DFT results

r²SCAN gives BaNd2Ir2H12Te in P2_1/m, no. 11 a density ρ of 6.93 g/cm3 and an energy relative to competing phases of 8 meV/atom.
r2SCAN+rVV10 gives Sn3Se4 in R-3m a V/N of 26.4 A^3/atom.
r2SCAN+rVV10 predicts that Pd2Ge in Pnma, no. 62 has a density ρ of 10.55 g/cm3, a cohesive energy of 4.84 eV atom⁻¹ and a D(EF) of 0.192 per eV per atom. Experimentally, Pd2Ge (Fe2P type, P-62m) has a density of 10.69 g/cm³ (X-ray density).
r2SCAN+U gives calcite-type FeBO3 an enthalpy of formation of -2.19 eV atom⁻¹.
r²SCAN gives Zr4W3Re5 in Amm2, no. 38 a shear modulus of 75 GPa and a modulus of elasticity of 204 GPa.
HSE predicts that TlNbO3 in Amm2, no. 38 has a computed bandgap of 2.09 eV.
r²SCAN gives ordered Hf0.5Ti0.5V2MoO10 in P1, no. 1 a B0 of 38 GPa.
r2SCAN+U predicts that the Cu3Ga2W2O12 (111) surface in Pn-3, no. 201 has a surface energy per unit area of 1.37 J m⁻².
GGA-PBEsol predicts that Rh3TlAl2 in P4/mmm, no. 123 has a shear modulus of 68 GPa and a modulus of elasticity of 181 GPa.
r2SCAN+rVV10 gives NaSc2B3 in P-3m1 a V/N of 14.4 A^3/atom.
r²SCAN gives LaYO2 in C2/m, no. 12 (remark: the magnetic order is undecided) a largest site-resolved magnetic moment of 0.07 μB, a spontaneous magnetization of 0.07 T and an absolute DOS spin polarization at EF of 12 %.
r2SCANh gives Li2ZnSi2Te2Se4 in Fdd2 a V/N of 25.6 A^3/atom.